| Formula | System | Theory | Remark | Result |
|---|---|---|---|---|
| surface product of (t-BuN)2Mo(NMe2)2 + O-H* → O-Mo(N-t-Bu)2(NMe2)* + NHMe2 on a-SiO$_{2}$ with 4.1 OH sites per square nanometer | reaction Mo(NtBu)2(NMe2)* + H2 → MoH(NtBu)(NHtBu)(NMe2)*, 1.45 nm² surface unit cell | HSE06-D3(BJ)//r2SCAN+rVV10 | not checked against measurements; one patch of a glass that a learned potential made; the slab has a lower form | E$_{TS}$ − E$_{IS}$, with the adsorbed state as initial state (IS) 1.47 eV; transition-state energy relative to the separated reactants 1.38 eV; reaction energy from the separated reactants to the adsorbed products, with the surface annealed 0.23 eV |
| amorphous Si$_{3}$N$_{4}$ with 4.3×10¹⁴ cm⁻² NH$_{2}$ and 4.3×10¹⁴ cm⁻² NH | reaction N-H* + Mo(NtBu)2(NMe2)2 → N-Mo(NtBu)(NHtBu)(NMe2)2* (Mo(NtBu)2(NMe2)2 = bis(tert-butylimido)bis(dimethylamido)molybdenum), 2.33 nm² surface unit cell | optB88-vdW//r2SCAN+rVV10 | r2SCAN+rVV10 missed its lab check on barriers; a lower path may exist; its edge-sharing tetrahedra may be unusually reactive; one patch of a glass that a learned potential made; the slab has a lower form | E$_{TS}$ − E$_{IS}$, with the adsorbed state as initial state (IS) 1.45 eV; transition-state energy relative to the separated reactants 0.15 eV |
| otherwise H-covered 2×1 Si(001) under an in-plane strain of −3.0% | reaction Cl* + H* → HCl(g) (recombinative desorption) at the two atoms of one dimer (Si-Cl and Si-H), surface cell area 2.22 nm² | HSE06-D3(BJ)//r2SCAN+rVV10 | r2SCAN+rVV10 missed its lab check on barriers; the saddle may be that of another motion | activation energy 2.70 eV; reverse activation barrier measured from the adsorbed final state 0.02 eV; energetic span δE, max(E$_{j}$ − E$_{i}$) with state j after state i, desorption included 3.02 eV |
| 2×1-reconstructed Si$_{0.5}$Ge$_{0.5}$(100) surface, one F per dimer atom | etch step F(g) → F (on the site's own Ge), with none of the surface's bonds parted (the first reaction of F• near the Ge-Ge back bond of (*Ge)2GeF2; once the site has reacted with 1 F2), surface unit cell of 1.22 nm² | rev-vdW-DF2//r2SCAN+rVV10 | r2SCAN+rVV10 missed its lab check on barriers; a barrierless path may exist; another bond may react more easily; its electronic state is in doubt; one random arrangement of the alloy; semilocal DFT tends to lower or remove radicals' barriers; the etchant has already bound at the start; the saddle may be that of another motion | energy barrier from the start of the reaction path 0.63 eV; transition-state energy relative to the separated reactants -3.27 eV |